- WCo2 (space group C2/m): HSE06 volume 12 Å^3/atom
- CrHfCN (space group Imma): HSE06 average DOS within approximately ±0.4 eV of the Fermi level 0.072 states/eV per atom, spin polarization near the Fermi level -2.41 %, maximum spin magnetic moment on a single atom 2.610 μB
- V2Pd3Zn (space group P4/mmm): PET-OMat-S (machine-learned potential) volume 14 Å^3/atom
- Rh3NiAl6 (space group Amm2), 8 GPa: r2SCAN+rVV10 volume 13 Å^3/atom
- SrHOCl (space group P63mc): PBEsol volume 18 Å^3/atom
- Ti4BC (space group Imma), at 4 GPa: SevenNet-l3i5 (machine-learned potential) volume 13 Å^3/atom
- PdO2F (space group C2221), +3% biaxial strain parallel to (010), zero out-of-plane strain: r2SCAN average nearest-neighbour interatomic distance 1.674 Å, shortest O nearest-neighbour distance 1.310 Å, maximum first-shell bond length around oxygen 1.310 Å
- Nb4TeS7 (space group P3m1): HSE06+D3(BJ) calculated energy gap 0.0 eV
- Co3GaC (space group Pm-3m): SOGGA volume 10 Å^3/atom
- Sc2RuCu (space group Fm-3m): PBEsol formation energy from the elements -0.4 eV atom⁻¹
- Pd7PbAs2 (space group I4/mmm): LDA volume 16 Å^3/atom
- NbPt2 (space group Immm): HSE06 formation energy from the elements -0.9 eV atom⁻¹
- CdHg3Se2Te2 (space group R3m), 2 GPa: HSE06 calculated energy gap 0.0 eV
- NbSb (space group P213): HSE06 volume 20 Å^3/atom
- Li7Nb12N24 (space group P-1): SG4 average DOS within approximately ±0.4 eV of the Fermi level 0.170 states/eV per atom
- V4Mo3Rh (space group P4/mmm): PBEsol volume 14 Å^3/atom